First-principles data

| Formula | Space group | Functional | Remark | ΔE relative to Pmmm [meV/atom] |
|---|---|---|---|---|
| tetragonal AlHf2Zn | P4/mmm | HISS+SOC | doubtful: it includes the strain energy of another functional's geometry | 5.15 |